Computed values

r2SCAN gives tetragonal Yb2Pt2Pb (P4/mbm) an EFG tensor eigenvalue Vzz for Pt of 21.3 ×10²¹ V/m² and an electric field gradient asymmetry η at the platinum nucleus of 0.17. r2SCAN+SOC predicts that tetragonal MgFeGe4 (I4/mcm) has an anisotropy constant K of -0.31 MJ/m³ and an anisotropy energy E_ani of -0.19 meV per magnetic atom. r2SCAN+SOC predicts that monoclinic SnBS3 (P21/c) has a largest principal value of the undoped σ/τ tensor at 900 K of 0.00017 ×10¹⁸ per Ω m s, a second-largest eigenvalue of the σ/τ tensor at zero doping and 900 K of 8.4e-05 ×10¹⁸ per Ω m s and a σ3/τ (undoped, 900 K) of 2.4e-05 ×10¹⁸ per Ω m s. r2SCAN predicts that Zr6PtGe2 (P-62m) has an EFG tensor eigenvalue Vzz for Pt of 40.5 ×10²¹ V/m² and an electric field gradient asymmetry η at the platinum nucleus of 0.00. r2SCAN gives the Mössbauer hyperfine parameters of 193Ir in cubic TiIrAl3 (Pm-3m) an electric quadrupole splitting at the iridium nucleus of -0.25 mm/s, an EFG tensor eigenvalue Vzz for Ir of -1.58 ×10²¹ V/m² and an electric field gradient asymmetry η at the iridium nucleus of 0.55. r2SCAN gives the Mössbauer hyperfine parameters of 193Ir in hexagonal K3Ir2H9 (P63/mmc) an electric quadrupole splitting at the iridium nucleus of -3.37 mm/s, an EFG tensor eigenvalue Vzz for Ir of -21.8 ×10²¹ V/m² and an electric field gradient asymmetry η at the iridium nucleus of 0.00. r2SCAN+SOC predicts that orthorhombic MoCr2Ir5 (Fmm2) has an orbital moment μL of Cr for spins parallel to the a axis of 0.080 μ_B. r2SCAN+SOC predicts that tetragonal Ti4MnSb2 (I4/mcm) has an orbital moment per Ti atom (M ∥ c) of -0.012 μ_B, an orbital moment per Mn atom (M ∥ c) of 0.010 μ_B, an orbital moment per Sb atom (M ∥ c) of 0.003 μ_B, an orbital moment μL of Ti for spins parallel to the a axis of -0.012 μ_B, an orbital moment μL of Mn for spins parallel to the a axis of 0.007 μ_B and an orbital moment μL of Sb for spins parallel to the a axis of 0.004 μ_B. r2SCAN+rVV10 predicts that P42/nmc Zn3P2(001) on F-43m InP(100) has an interface dipole potential step ΔV of -0.52 eV. r2SCAN gives Ca2Co2Rh2IrB4 (Fmmm) an EFG tensor eigenvalue Vzz for Ir of 23.0 ×10²¹ V/m² and an electric field gradient asymmetry η at the iridium nucleus of 0.04. r2SCAN predicts that monoclinic Ca2MoO5 (C2) has an rms displacement of Ca along the a axis at 298 K of 0.091 Å, a u_rms(Ca) along b at 298 K of 0.094 Å, a √⟨u_c²⟩ of Ca at 298 K of 0.081 Å, an rms displacement of Mo along the a axis at 298 K of 0.072 Å, a u_rms(Mo) along b at 298 K of 0.089 Å and a √⟨u_c²⟩ of Mo at 298 K of 0.071 Å. r2SCAN gives delta-AuSn (P63/mmc) an EFG tensor eigenvalue Vzz for Au of -10.9 ×10²¹ V/m², an electric field gradient asymmetry η at the gold nucleus of 0.00, an abs(CQ) for Au of 144 MHz and a highest Au NQR frequency of 71.8 MHz. r2SCAN gives orthorhombic MgIrCu (Imma) an abs(CQ) for Ir of 526 MHz and a highest Ir NQR frequency of 263 MHz. r2SCAN+rVV10 predicts that Li3Sr2HgSb4 (P-4m2) has an abs(CQ) for Hg of 10.2 MHz and a highest Hg NQR frequency of 5.09 MHz. r2SCAN+U gives quadruple perovskite CaCu3Mn4O12 (at 300 K) a κ_lat of 17 W/mK, a κL at 100 nm grain size of 9.5 W/mK, a lattice thermal diffusivity αL of 5.3 mm²/s, a percent of heat-carrying phonon scattering due to four-phonon processes of 5 and a percentage contribution of tunneling to thermal conductivity of 4. r2SCAN+rVV10 with HSE06 band edges predicts that cubic TlBr(100)/tetragonal Cu2CdSiTe4(001) (remark: this method missed its lab check) has a conduction-band edge of TlBr above that of Cu2CdSiTe4 of 0.32 eV. r2SCAN predicts that orthorhombic Mg7Ag2Au2 (Imm2) has an EFG tensor eigenvalue Vzz for Au of 5.34 ×10²¹ V/m², an electric field gradient asymmetry η at the gold nucleus of 0.83, an abs(CQ) for Au of 70.7 MHz and a highest Au NQR frequency of 39.2 MHz. r2SCAN gives Zr3RuIr2 (Cmmm) an abs(CQ) for Ir of 114 MHz and a highest Ir NQR frequency of 57.1 MHz. r2SCAN+SOC predicts that orthorhombic Fe2Co3Zn (Cmmm) has an anisotropy constant K of 0.16 MJ/m³, an anisotropy energy E_ani of 0.014 meV per magnetic atom, a μ₀H_a of 0.23 T, a magnetic hardness parameter of 0.25 and an upper limit of the energy product of 287 kJ/m³. r2SCAN with HSE06 band edges gives the point defect Fe_{Nb} in tetragonal Sr2GaNbO6 (I4/m) (remark: further charges may be stable) a transition level ε(-/2-) measured from the VBM of 2.21 eV and a transition level ε(-/2-) measured down from the CBM of 2.75 eV. r2SCAN+rVV10 gives cubic SiC2N4(100) deposited on tetragonal ZnSb2O6(100) a work of separation W_sep of 0.98 J/m2. r2SCAN+SOC predicts that hole transport in hexagonal Y3CuGeSe7 (P63) has a (PF/τ)_max (300 K, abs(S) ≥ 100 μV/K) of 4.4 ×10¹⁰ W/(m K² s). r2SCAN predicts that monoclinic Y2IrZn (P21/m) has an EFG tensor eigenvalue Vzz for Ir of 16.2 ×10²¹ V/m², an electric field gradient asymmetry η at the iridium nucleus of 0.63, an abs(CQ) for Ir of 320 MHz and a highest Ir NQR frequency of 170 MHz. r2SCAN+SOC predicts that Ca2Fe2Co3C4 (Fmmm) has an orbital moment per Fe atom (M ∥ c) of 0.006 μ_B.